clean Ru(0001) vs. amorphous SiO₂ with 4.1 OH/nm², initial uptake of tricarbonyl(trimethylenemethane)ruthenium after the inhibitor butylamine (100 Pa; a layer with a one-molecule gap in each cell wherever it stays), precursor partial pressure 10 Pa; transition-state theory on rev-vdW-DF2//r²SCAN+rVV10 (no better than guessing on published processes) (remark: this method missed its lab check on sticking probabilities; first steps on ideal surfaces, not a film's selectivity; one patch of a glass that a learned potential made; the reference surface relaxed to a lower form; the slab has a lower form; this approach missed its lab check on selectivity; uptake on Ru(0001) may be too high); orders of magnitude by which uptake on Ru(0001) is faster than on SiO₂ at 150 °C 8.7